Computed values

Q: What does HSE06 hybrid DFT give for Se_O in m-hafnia (4-fold Hf-coordinated O site, mean distance 2.20 Å, total magnetic moment 0 μB for q = +6 and 1 μB for q = +5, metastable configuration for q = +6) (remark: it has rearranged away from the named sites; one charge is never the lowest (negative U); an unsure charge correction; the carrier changes its orbital on the way; one vibration describes it poorly; the host also self-traps holes; such barriers missed their lab check, and real ones can be far lower)?
A: The classical capture barrier from the configuration-coordinate curves (hole capture at charge +5) is 0.46 eV and the Marcus capture barrier (hole capture at charge +5) is 0.36 eV.